DFT results

r2SCAN+U+rVV10 shifted to the HSE06 gap predicts that KMnCrCl6 (P-31c) has a static refractive index n(0) of 1.76, a high-frequency dielectric constant ε∞ of 3.10, an optical constant n at 589 nm of 1.80, an optical birefringence (λ → ∞) of 0.028, a birefringence value (Δn) at λ = 589 nm of 0.034 and a constringence of 25.

r2SCAN meta-GGA gives Sr₂Au₉Zn₃ (C222) a Sr 4d partial density of states at the Fermi level per eV per Sr atom of 0.37, an Au 5d partial density of states at the Fermi level per eV per Au atom of 0.052 and a Zn 3d partial density of states at the Fermi level per eV per Zn atom of 0.006.

r2SCAN meta-GGA predicts that ZrCu3Al2 (P6/mmm) has a Drude plasma frequency of 4.20 eV, an RMS Fermi velocity of 4.76 ×10⁵ m/s, an interconnect figure of merit ρλ of 14.5 ×10⁻¹⁶ Ω m², a minimum plasma frequency of 4.18 eV, a maximum plasma energy ħω_p of 4.24 eV and a ρ0λ along the best axis of 14.2 ×10⁻¹⁶ Ω m².

r2SCAN meta-GGA gives Y2SbO2 (I4/mmm) an average volume of yttrium atoms by Bader partitioning of 14.2 Å3, an average volume of antimony atoms by Bader partitioning of 43.3 Å3 and an average volume of oxygen atoms by Bader partitioning of 13.2 Å3.

r2SCAN meta-GGA predicts that NbNi3Al2 (P4/mmm) has a ρλ product along the least favorable axis of 11.8 ×10⁻¹⁶ Ω m².

r2SCAN+rVV10 predicts that Rb₂Pb₂Te₃ (C2/c) has a rubidium electric field gradient (Vzz) of 2.09 ×10²¹ V/m², an EFG asymmetry parameter η at the Rb site of 0.76, a Rb NQCC (absolute value) of 6.75 MHz, a maximum rubidium nuclear quadrupole resonance (NQR) frequency of 3.69 MHz, a lead electric field gradient (Vzz) of -8.66 ×10²¹ V/m² and an EFG asymmetry parameter η at the Pb site of 0.09.

r2SCAN+rVV10 predicts that AlSe (P63/mmc) has a stiffness matrix element C11 of 99.9 GPa, a stiffness matrix element C12 of 27.0 GPa, a stiffness matrix element C13 of 8.9 GPa, a stiffness matrix element C33 of 33.7 GPa and a stiffness matrix element C44 of 7.9 GPa.

r2SCAN+rVV10 gives Ba₄SbPO (I4mm) an average electron effective mass of 0.29 m0.

r2SCAN+U+rVV10 shifted to the HSE06 gap predicts that potassium hexachloromolybdate(IV) (C2/m) has a static refractive index n(0) of 1.94, a high-frequency dielectric constant ε∞ of 3.77, an optical constant n at 589 nm of 2.07, an optical birefringence (λ → ∞) of 0.070, a birefringence value (Δn) at λ = 589 nm of 0.152 and a photon energy at which the direct absorption coefficient reaches 1 μm⁻¹ of 1.67 eV.

r2SCAN meta-GGA gives CaMgCuGa (C2/m) a shear modulus G of 27.4 GPa, an elastic modulus (E) of 69.3 GPa, a Poisson's ratio (μ) of 0.26, a mass density of 3.95 g/cm3, a modulus of hydrostatic compression of 48.9 GPa and a universal elastic anisotropy (AU) of 1.8.

r2SCAN+U gives Li2UBr6 (C2/m) an energy separation between the spin-up and spin-down valence band maxima of 0.54 eV and an energy separation between the spin-up and spin-down conduction band minima of 1.01 eV.

r2SCAN+rVV10 shifted to the HSE06 gap gives Rb₃KTe₂ (P4̄m2) a static refractive index n(0) of 1.87, a high-frequency dielectric constant ε∞ of 3.49, an optical constant n at 589 nm of 1.99, an optical birefringence (λ → ∞) of 0.000, a birefringence value (Δn) at λ = 589 nm of 0.001 and a constringence of 8.6.